We ran r2SCAN+rVV10 on the (103) surface of AgCu2SbSe4 in I-4 and found that its surface energy per unit area is 0.45 J/m^2.
When a (105) slab of Hf-Ta-Os compound Hf4TaOs5 in P4/mmm is calculated with r2SCAN, the surface energy per unit area is 2.60 J/m^2.
When the (010) surface of Pd2Te in Pnma is calculated with r2SCAN+rVV10, the surface energy per unit area is 0.54 J/m^2.
We ran r2SCAN on the (001) surface of Hf3Mo2N3 in I4/mmm and found that its surface energy per unit area is 1.72 J/m^2.
We ran r2SCAN+rVV10 on a (010) slab of cesium dysprosium cadmium selenide (CsDyCdSe3) in Cmcm and found that its surface energy per unit area is 0.32 J/m^2.
When the (11-20) surface of La2Pd6P3 in P-62m is calculated with r2SCAN, the surface energy per unit area is 1.17 J/m^2.
We ran r2SCAN on a (0001) slab of Zr-Tc compound ZrTc2 in P63/mmc and found that its surface energy per unit area is 2.64 J/m^2.
We ran r2SCAN on a (001) slab of Cu-Ag compound Cu9Ag in Pmmm and found that its surface energy per unit area is 1.35 J/m^2.
When the murdochite-type Mg6MnO8(100) surface is calculated with r2SCAN+U+rVV10, the surface energy per unit area is 1.32 J/m^2.
When a (100) slab of La-Pt-In compound La3Pt4In7 in C2/m is calculated with r2SCAN, the surface energy per unit area is 1.00 J/m^2.
When a (001) slab of tantalum vanadium carbide (TaV3C) in Pnma is calculated with r2SCAN, the surface energy per unit area is 3.06 J/m^2.
We ran r2SCAN on the (001) surface of PdCuZn3 in I4mm and found that its surface energy per unit area is 1.18 J/m^2.
We ran r2SCAN on the Ca16CuSi7O32(111) surface in P1 and found that its surface energy per unit area is 0.95 J/m^2.
When the hafnium indium carbide MAX phase(0001) surface is calculated with r2SCAN+rVV10, the surface energy per unit area is 2.07 J/m^2.
We ran r2SCAN+rVV10 on a (310) slab of Ti-Zn-Bi compound Ti4ZnBi2 in I4/mcm and found that its surface energy per unit area is 1.38 J/m^2.
When the ordered Hg0.5Cd0.5Se(001) surface in P-4m2 is calculated with r2SCAN+rVV10 (remark: may be polar), the surface energy per unit area is 1.34 J/m^2.
We ran r2SCAN on a (211) slab of samarium palladium sulfide (SmPd3S4) in Pm-3n and found that its surface energy per unit area is 0.80 J/m^2.
We ran r2SCAN on the Ag2CuSbS4(101) surface in I-42m and found that its surface energy per unit area is 0.32 J/m^2.
When a (010) slab of silver cadmium beryllium oxide (AgCd15Be8O24) in P1 is calculated with r2SCAN (remark: may be polar), the surface energy per unit area is 0.93 J/m^2.
We ran r2SCAN on the (01-12) surface of Sr2H2Te in P-3m1 and found that its surface energy per unit area is 0.39 J/m^2.
We ran r2SCAN on a (010) slab of calcium oxide (CaO3) in Aea2 and found that its surface energy per unit area is 0.68 J/m^2.
When a (01-12) slab of lead magnesium oxide (PbMgO3) in R3c is calculated with r2SCAN (remark: may be polar), the surface energy per unit area is 1.48 J/m^2.
When the (01-1) surface of CaMn4Si5O15 in P-1 is calculated with r2SCAN+U, the surface energy per unit area is 0.67 J/m^2.
We ran r2SCAN on a (001) slab of samarium niobium silicide (SmNbSi) in P4/nmm and found that its surface energy per unit area is 0.77 J/m^2.
We ran r2SCAN+rVV10 on the (10-12) surface of CaHg2 in P6/mmm and found that its surface energy per unit area is 0.84 J/m^2.
We ran r2SCAN on the (130) surface of V3PN in Cmcm and found that its surface energy per unit area is 1.23 J/m^2.
When the Ba7VO2(O2)7(20-1) surface in Cm is calculated with r2SCAN (remark: may be polar), the surface energy per unit area is 0.30 J/m^2.
We ran r2SCAN on the PbCu16Cd7Si8Se24S8(111) surface in Cm and found that its surface energy per unit area is 0.42 J/m^2.
When a (31-2) slab of Fe-Pd compound Fe3Pd8 in C2/m is calculated with r2SCAN, the surface energy per unit area is 1.59 J/m^2.
We ran PBEsol on the (10-12) surface of Ti2TlC in P63/mmc and found that its surface energy per unit area is 2.03 J/m^2.
We ran r2SCAN on the h-yttrium indium oxide(21-30) surface and found that its surface energy per unit area is 1.18 J/m^2.
When a (20-21) slab of terbium manganese germanide (TbMn6Ge6) in P6/mmm is calculated with RPBE, the surface energy per unit area is 1.36 J/m^2.